{"compound": "CdHg4Se2Te3", "space_group": "I-4m2", "system": "(100) surface, 9.0 Å film", "method": "rMS-RPBEl", "remark": "doubtful: it includes the strain energy of another functional's geometry", "surface formation energy [J m⁻²]": 0.05}
{"compound": "Zr3Ir", "space_group": "I-42m", "system": "(101) surface, 12.5 Å film", "method": "HSE06", "remark": "doubtful: it includes the strain energy of another functional's geometry", "surface formation energy [J m⁻²]": 1.85}
{"compound": "PbKF₂Br(100) surface", "space_group": "Cmcm, no. 63", "system": "8.9 Å film", "method": "HSE06", "surface formation energy [J m⁻²]": 0.28}
{"compound": "Fe₅Cr₄(100) surface", "space_group": "I4/mmm, no. 139", "system": "8.3 Å film", "method": "PET-OMat-S (machine-learned potential)", "surface formation energy [J m⁻²]": 2.86}
{"compound": "Fe₂LaPN(100) surface", "space_group": "Cmcm, no. 63", "system": "3.7 Å film", "method": "r2SCAN", "surface formation energy [J m⁻²]": 1.63}
{"compound": "B₂NP(100) surface", "space_group": "Pmn2₁, no. 31", "system": "10.0 Å film", "method": "r²SCAN+D3(BJ)-ATM", "surface formation energy [J m⁻²]": 0.18}
{"compound": "Zn₂CuAu(100) surface", "space_group": "Pmmn, no. 59", "system": "6.6 Å film", "method": "PBEsol", "surface formation energy [J m⁻²]": 1.07}
{"compound": "Al₃Ag₂(0001) surface", "space_group": "R3̄m, no. 166", "system": "10.8 Å film", "method": "OFR2", "remark": "doubtful: it includes the strain energy of another functional's geometry", "surface formation energy [J m⁻²]": 1.11}